Crystal  Space group  Method  Result
Mg6In5Bi  Cmmm  r²SCAN  formation energy from the elements -0.1 eV per atom
double perovskite ReMnSr2O6  -  r²SCAN+U  local magnetic moment on Mn 4.13 Bohr magnetons; local magnetic moment on Re -0.36 Bohr magnetons
monoclinic Hf4Ca4O11  Pm  r²SCAN  Eg (r2SCAN, no SOC) 0.93 eV
monoclinic RhBa3LiO6  C2/c  r²SCAN  E_hull 0.0 meV atom⁻¹; cohesion energy 4.96 eV per atom; D_calc 6.05 g/cm³
tetragonal Al5RhNi4  P4/mmm  r²SCAN  G 89.1 GPa; modulus of elasticity 230 GPa; negative ratio of transverse to axial strain 0.29; D_calc 6.51 g/cm³; bulk modulus (K) 184 GPa; universal anisotropy index A^U 1.3
MgHf4SnC2  P-6m2  r²SCAN  Drude plasma frequency 3.82 eV; root-mean-square Fermi velocity 5.88 ×10⁵ m/s; ρλ 20.8 ×10⁻¹⁶ Ω m²; min. plasma freq. 1.65 eV; plasma frequency along the direction where it is highest 4.53 eV; ρλ product along the best axis 15.2 ×10⁻¹⁶ Ω m²
TiTaSnC  P-6m2  r²SCAN  3d-projected local density of states at the Fermi level per eV per titanium atom 0.89; 5d-projected local density of states at the Fermi level per eV per tantalum atom 0.90; 5s-projected local density of states at the Fermi level per eV per tin atom 0.050; 5p-projected local density of states at the Fermi level per eV per tin atom 0.21; 2p-projected local density of states at the Fermi level per eV per carbon atom 0.078
trigonal RhCoAcO6  P312  HSE  calculated energy gap 0.8 eV
YMg5Rh  Cmcm  r²SCAN  ε″ (interband, 3 eV) 9.4; ε″ (interband, 5 eV) 3.0
SrAuIn  Pnma  r²SCAN  hyperbolic window width 0.00 eV; mean interband ε″ (800–2500 nm) 36
monoclinic CeBr3Cl  C2/m  r²SCAN+rVV10  formation energy from the elements -1.9 eV per atom
rhombohedral IrNd2K2O7  R-3c  r²SCAN  oxygen 2p occupation number per atom 4.9; mean energy of the filled oxygen 2p states measured from the valence band edge -2.17 eV